First-principles data

DFT (PBEsol) predicts that a Ti vacancy in a stack of amorphous HfO2 between TiN(001) electrodes with 5.2 more O per nm² (4.3 Å inside the electrode from interface 1, at a site bonded to 6 N, 8.6×10¹³ per cm²) (remark: one site in one model; only its sign was checked against measurements) has a change in n-type Schottky barrier height, ΔSBH_n (positive with rising EWF) of 0.06 eV.

DD-PBE0 on HSE06 geometries gives the hydrogen–hafnium complex (Hᵢ–Hf(Ge)) in alpha-quartz germanium dioxide (charge 0, spin 1/2, about C1 symmetry, nucleus: O with 2 Ge at 1.73 to 1.80 Å, 1.8 Å from the atom with the most spin) (remark: this charge is never the stable one) a ¹⁷O isotropic hyperfine coupling constant of -97.7 MHz, an anisotropic ¹⁷O hyperfine coupling constant b (A∥ = a + 2b) of -24.3 MHz, a ¹⁷O CQ of -6.82 MHz and a Voronoi atomic spin population ρ of 0.146 electrons.

PBEsol on HSE06 geometries predicts that an iron substitutional in diamond-cubic germanium [Fd-3m] (at the measured lattice, charge -2, spin 2, about D2d symmetry, nucleus: Ge with 4 Ge at 2.43 to 2.46 Å, 4.01 Å from the atom with the most spin, mean of 4 alike) (remark: another electronic state than HSE06's) has a Voronoi atomic spin population ρ of 0.029 electrons.

r²SCAN+rVV10 predicts that an isolated Sb adatom at the B-type step (triangular microfacet) on Hf(0001) (remark: the slab's magnetism may be an artefact) has an energy at the lower step edge relative to the terrace of -0.822 eV.

PBEsol on r²SCAN geometries gives dissolved Mn in HfB2 [P6/mmm] (rich limits set by the pure elements or spontaneous vacancies, ignoring other compounds) (remark: the same calculation in r2SCAN missed its lab check; may not be converged with the cell's size; this route is in doubt) an equilibrium activation energy Q for diffusion via Hf vacancies in the Hf-rich limit, measured from its lowest-energy site of 10.55 eV and a B-rich equilibrium activation enthalpy of diffusion via V_Hf, with its most stable site as the zero of energy of 7.31 eV.

DD-PBE0 gives an O vacancy in amorphous Sn-Zn oxide (Sn:Zn = 2:1) (mean over sites, Fermi level at the conduction band minimum, against ½O2) (remark: a learned potential made the glass; not checked against measurements; some of its traps are shallow in r2SCAN, and may ionise in a larger cell) an E_f (q = 0) of 3.30 eV.

ωB97M-V/C-PCM//B3LYP-D4 gives the aqueous cleavage of the Ge-O bond of Ge(OH)-OGeOH (a cluster model of GeO) by HF with H3O⁺ (3 further explicit waters, etchant at 1 mol/L, its parts already together, an alternative to the lowest path found, associative path) (remark: this method missed its lab check; rough, as a constrained structure stands in for a saddle) a largest free energy barrier at 25 °C measured from the reactants or any preceding minimum of 26.9 kJ mol⁻¹.

harmonic transition-state theory on optB88-vdW//rev-vdW-DF2 gives NH₃* → NH₂* + H* on Ru(0001) precovered with 5.9 C₂H₅/nm² (1.02 nm² cell) (remark: the same calculation in rev-vdW-DF2 missed its lab check on clean surfaces' barriers) a log10 of the rate constant of the forward reaction in s⁻¹ at 200 °C of 3.1, a log10 of the rate constant of the forward reaction in s⁻¹ at 300 °C of 4.9, a log10 of the rate constant of the forward reaction in s⁻¹ at 400 °C of 6.2, a common logarithm of the rate constant of the back reaction in s⁻¹ per site, at 300 °C and unit coverages of 2.7 and a base-10 logarithm of the reaction probability per incident gas molecule at 300 °C, if not blocked by the layer of -7.9.

rev-vdW-DF2 gives an ordered monolayer of the thiol C12H26S (R-SH → RS* + H*, R = dodecyl, H* on a surface anion) on pristine RuO₂(110) (2.55 molecules per nm², 1 per cell) (remark: r2SCAN+rVV10's magnetism here may be an artefact; without spin, though the layer may be magnetic) a tail gauche bond count of 0 per cell, an average number of bonds between adsorbate and surface, Nb of 1 per molecule and an adsorbate–surface S–Ru bond length of 2.32 Å.

RPBE//r²SCAN+rVV10 gives the etch step ClF3(g) → ClF (near the surface, with no covalent bond to it) + F (on 1 As) + F (on 1 In) (ClF3 breaking its Cl-F bond) on pristine In₀.₅Ga₀.₅As(110) (1.46 nm² cell) (remark: not checked against measurements; a lower product lies off this path; the alloy is an ordered stand-in) an energy change on forming the product from the separated reactants of -3.67 eV.

one-shot HSE06 on r²SCAN+rVV10 orbitals and geometries predicts that an M-phase (P21/c) Hf₀.₅Zr₀.₅O₂ (001) film with 6 layers of metal ions and vacuum on both sides (Hf and Zr in alternate planes, 2×1 cell, bare, doped with 1 Ta for Hf and 1 N for O per 53 Å² cell, dopants in the middle layers) (remark: not checked against measurements; the k-mesh can miss a band edge) has an ionization energy of the face with the higher pre-doping vacuum level of 8.75 eV, an E_vac − E_VBM at the face with the lower vacuum level before doping of 8.06 eV, an electron affinity at the face with the higher vacuum level before doping of 3.51 eV, a χ, face with the lower vacuum level pre-doping of 2.82 eV and a computed Eg (counting any surface states) of 5.2 eV.

DFT (r2SCAN) gives the vacancy–nitrogen complex (V(Hf)–Nᵢ) in HfSi (hafnium monosilicide) [Pnma] an Ω_rel (supercell size: 192 sites) of -1.4 Å^3, a distance from the point-defect atom to the closest silicon atom of 1.93 Å, a distance from the N defect atom to the center of the vacant site of 1.72 Å and a Bader net charge of the nitrogen atom forming the defect of -2.02 e.

hybrid DFT (HSE06) predicts that the vacancy–germanium complex (V(Al)–Ge(Al)) in wurtzite aluminum nitride (charge +1, spin 3/2, about Cs symmetry) has a total spin population on the Al atoms of 0.02 electrons, a total spin population on the Ge atoms of 0.00 electrons and a total spin population on the N atoms of 2.98 electrons.

r²SCAN+rVV10 with HSE06 band edges predicts that a substitutional rhodium impurity at the zinc site in ZnMgSe₂ [P-4m2] (an ordered alloy) (remark: less sure for a partly filled d or f shell; a charge may not be stable; the host's gap may be too narrow) has an E(2+/1+) - E_VBM of 0.17 eV and an E_CBM - E(2+/1+) of 2.77 eV.

hybrid DFT (HSE06) predicts that interstitial W in B-Nb2O5 [C2/c] (remark: a lower state may be missing; a further charge may be stable; the guest may have taken a host atom's site; this method missed its lab check) has a highest stable defect charge state of 6 e.

RPBE//r²SCAN+rVV10 gives the ligand transfer O* + BF3 → O-BF2* + F*, which hands F to a top Si atom (originally bonded to 4 O) on amorphous SiO2 with 1.4 free OH per nm² (1.45 nm² cell) (remark: not checked against measurements; one patch of a glass that a learned potential made; the site is in a strained three-membered ring; the surface is metastable, as it has a lower form) an adsorption energy of the unreacted molecule (negative = exothermic) of 0.19 eV and an energy of the product relative to the separated reactants of -1.06 eV.